Simulation summary

With r²SCAN+U, we obtain for lithium metavanadate in R-3 a G-modulus of 56 GPa and a tensile modulus of 141 GPa.

Calculations on the (001) surface of W10Ge10Si9 in I4/mmm with r2SCAN yield a H adsorption energy (r2SCAN) of -0.25 eV, a Cl adsorption energy (r2SCAN) of -0.86 eV and a r2SCAN-calculated ΔΔE_ads(H − Cl) of 0.61 eV.

With r²SCAN+rVV10, we obtain for Ge15P8Te3Se in Pm-3n a theoretical band-gap energy of 0.64 eV.

Calculations on Cu4Te5S in Pmmn with r2SCAN yield a theoretical band-gap energy of 0.00 eV.

With r2SCAN, we obtain for Ta3HfIn3Ba5O18 in C2/m a volume per atom of 14.2 Å3/atom.

Calculations on the (001) surface of Nb4NaO5Cl in P4/mmm with the study of adsorption in BEEF-vdW (on RPBE's structures) yield a BEEF-vdW uncertainty in the adsorption energy of CO of 0.15 eV.

Calculations on Nb3Ga4O14 in P-1 with r2SCAN yield a theoretical band-gap energy of 0.71 eV.

With r²SCANh, we obtain for Mg15Hf16RuN32 in P-4m2 a volume per atom of 11.0 Å3/atom.

Calculations on the (11-20) surface of InSrGe4N7 in P6_3mc with r2SCAN yield a VBM depth below vacuum of 5.75 eV.

With HSE06, we obtain for In2La4Se7 in P2_1/m a theoretical minimum direct band gap of 1.57 eV.

With r2SCAN, we obtain for NiZr2N2Se2 in R-3m a G-modulus of 65 GPa and a tensile modulus of 167 GPa.

Calculations on Cu2CdSnSe3S in Cm with r²SCAN+rVV10 yield a net magnetization of 0.00 Bohr magnetons per atom.

Calculations on the (0001) surface of BeSrBa2O4 in P-3c1 with r²SCAN+rVV10 yield a depth of the conduction band minimum below the vacuum level in semilocal DFT of 0.19 eV and a depth of the valence band maximum below the vacuum level in semilocal DFT of 3.57 eV.

Calculations on CdSnO2(OH)2 in Cm with r2SCAN yield a formation enthalpy of -1.38 eV/atom.

Calculations on the (0001) surface of HfCu2Cl6 in R-3 with r²SCAN+rVV10 yield a depth of the valence band maximum below the vacuum level in semilocal DFT of 6.00 eV and a depth of the conduction band minimum below the vacuum level in semilocal DFT of 3.83 eV.

With the study of a defect (r²SCAN+rVV10, against HSE06's band edges), we obtain for interstitial H in GaAl2Sb3 in Imm2 a ΔHf of the defect at EF = E_VBM + Eg/2 in its most favorable growth limit of 1.60 eV.